- the aqueous cleavage of the Ga-P bond of Ga(OH)2(H2O)-PH2 (a cluster model of GaP) by HF, 1 further explicit water, etchant at 1 mol/L, a path on which the metal first binds the new group: LC-ωPBE-D3(BJ)/SMD//B3LYP-D4 (remark: this method missed its lab check; includes the metal's uptake of water; the metal may hold too few waters) Gibbs energy of the reactant complex relative to the separated reactants (25 °C) -8.3 kJ/mol, Gibbs energy of the first transition state relative to the separated reactants (Ga-F forms and 2 H transfers, 25 °C) 28.8 kJ/mol, Gibbs energy of the first intermediate relative to the separated reactants (with the bond whole and a new group other than water on the metal, 25 °C) -24.6 kJ/mol, Gibbs energy of the second transition state relative to the separated reactants (3 H transfers, 25 °C) 30.4 kJ/mol, Gibbs energy of the second intermediate relative to the separated reactants (with the bond whole and a new group other than water on the metal, 25 °C) -11.7 kJ/mol, Gibbs energy of the product complex relative to the separated reactants (25 °C) -19.9 kJ/mol
- aqueous conversion of [Sn(HO2)(OH)3(H2O)2] (octahedral, singlet, ligand bound by 1 O, protonated at O) to [Sn(HO2)(OH)3(H2O)] (trigonal bipyramidal, singlet, ligand bound by 1 O, protonated at O), balanced by liquid water; ligand, in any protonation state: peroxide: LC-ωPBE-D3(BJ)/SMD//B3LYP-D4 with no outer waters (remark: not checked against measurements) standard Gibbs energy change at 25 °C 4.6 kJ/mol
- gas-phase reaction MoF5(NMe2) → MoF5 + NMe2: PBE0-D3(BJ) (remark: not checked against measurements) bond dissociation enthalpy at 298 K 191.3 kJ/mol, reaction entropy at 298 K and 1 bar 195 J/(mol K)
- one Co atom on defect-free freestanding single-layer 1T-PtS2, at its adsorption site: r2SCAN+rVV10 Bader charge of Co 0.66 e, shortest Co-S distance 2.29 Å, shortest Co-Pt distance 2.61 Å
- surface-fluorinated β-Ga2O3(010), 11.6 F nm⁻², top Ga atom (originally bonded to 3 F and 2 O) carrying 2 Cl (the surface has 2 F fewer), cell area 1.37 nm²: r2SCAN+rVV10 (remark: a state may be metastable; the surface is metastable, as it has a lower form) Bader charge of the Ga atom 1.93 e, total Bader charge of the ligands -1.06 e, outward displacement of the Ga atom 0.05 Å, length of the Ga atom's shortest bond to the surface 1.85 Å, number of the Ga atom's remaining bonds to the surface 3
- diamond cubic Si (Fd-3m), C on Si's site next to a vacancy of Si, charge -2, C1 but nearly Cs symmetry, local vibrational mode: the 2nd highest of 2: r²SCAN (remark: the ground state's spin is unsure) isotope shift of the harmonic wavenumber (¹³C in place of ¹²C at the defect's C) -24.6 cm-1, isotope shift of the harmonic wavenumber (³⁰Si in place of ²⁸Si at a Si 1.87 Å from the defect's C) -3.0 cm-1
- gas-phase reaction ZrCp2(NEt2)2 → ZrCp2(NEt2) + NEt2: a collision-limit estimate on ωB97M-V//PBE0-D3(BJ) (remark: not checked against measurements) log10 of an upper bound on the high-pressure rate constant in s⁻¹ (200 °C) -9.6, log10 of an upper bound on the high-pressure rate constant in s⁻¹ (300 °C) -4.3, log10 of an upper bound on the high-pressure rate constant in s⁻¹ (400 °C) -0.6
- amorphous multicomponent oxide with In, Ga and Zn cations in a mole ratio of 1:2:1, Zn atom (bonded to 4 O; 3.93 Å from the defect) at interstitial H (charge -1; as a hydroxyl; nearest metals Ga at 2.5 Å, Ga at 2.6 Å, Ga at 2.6 Å, Ga at 2.6 Å and In at 2.6 Å): LAK on r2SCAN geometries (remark: such values missed their lab check; a learned potential made the glass; metals trap two of the electrons, and in HSE06 such forms are almost never as stable as charge +1) quadrupole coupling C_Q of ⁶⁷Zn -22.4 MHz